Calculated properties

CdHgZn4Se6 in P3m1 / r²SCAN-L / volume per atom 25.1 Å^3/atom
Ni5PtCu4Ga2 in C2/m / MACE-MPA-0 (machine-learned potential) / formation energy -0.19 eV/atom
ZnCu4S4Te in I-4 / DFT (PBEsol) / formation energy -0.28 eV/atom
TiMo4Al3 in I4/mmm / EAM (force field) (remark: doubtful: the cell is unstable against strain in DFT) / Voigt–Reuss–Hill shear modulus 26.42 GPa / Young's modulus (Voigt–Reuss–Hill average) 72.79 GPa / single-crystal elastic constant C11 114.3 GPa / single-crystal elastic constant C12 103.3 GPa / single-crystal elastic constant C13 79.54 GPa / single-crystal elastic constant C33 136.0 GPa
BaSrPdAg in Amm2, (001)-plane biaxial strain: +2% / DFT-LDA / mean density of states in a window of roughly ±0.2 eV centred on EF 0.534 states/eV per atom / average Fermi velocity 4.669 10⁵ m/s / energy relative to the unstrained structure 3.563 meV per atom / average in-plane stress (tensile positive) 1.098 GPa
Cd2Mg3ZnS6 in Cm / r2SCAN meta-GGA / formation energy -1.27 eV/atom
Mg2Zn4SeTe5 in P3m1 / DFT (PBEsol) / harmonic average of the effective mass of holes over crystal directions 0.258 m_e / Voigt–Reuss–Hill shear modulus 17.74 GPa / Young's modulus (Voigt–Reuss–Hill average) 47.14 GPa / single-crystal elastic constant C11 73.83 GPa / single-crystal elastic constant C12 31.79 GPa
Ca3La2 in R-3m, at 2 gigapascals / DFT (PBEsol) / lowest zone-centre optic mode frequency (negative when imaginary) 32.90 cm-1